{"formula": "ZrNi₄P₂", "sg": "No. 136", "case": "neutral missing Zr atom, 28-atom cell, μ_i = μ_i(pure element)", "xc": "DFT (r2SCAN)", "E_form [eV]": 3.6}
{"formula": "Co₂Pt₃", "sg": "No. 139", "case": "(110)-oriented surface, 5.7 Å slab", "xc": "HSE12s", "net spin moment [μB/atom]": 1.2}
{"formula": "PtCuTe4", "sg": "P2/m", "xc": "DFT (r2SCAN)", "near-Fermi-level density of states (DOS, window half-width ≈ 0.4 eV) [states/eV per atom]": 0.481}
{"formula": "GdAgSi", "sg": "P-62m", "xc": "SevenNet-0 (machine-learned potential)", "compression modulus [GPa]": 86}
{"formula": "VCo₃", "sg": "No. 166", "xc": "DFT (r2SCAN)", "unit-cell edge length a [Å]": 4.931, "c-axis length [Å]": 17.95, "mass density [g cm⁻³]": 9.004, "average nearest-neighbour interatomic distance [Å]": 2.421, "shortest interatomic distance [Å]": 2.405}
{"formula": "stannite Cu₂ZnGeSe₄", "case": "Re substitutional on Cu, 1-in-8 replacement", "xc": "DFT (LDA)", "computed electronic gap between occupied and empty levels [eV]": 0.000}
{"formula": "PtNi₆Cu", "sg": "No. 123", "xc": "DFT (r2SCAN)", "mean atomic volume [Å³ per atom]": 11}
{"formula": "MgScPt4Si2", "sg": "Amm2", "case": "neutral Si vacancy (6-fold site), 24-atom cell, from the pure elements", "xc": "mBEEF", "remark": "doubtful: it includes the strain energy of another functional's geometry", "E_form [eV]": 2.5}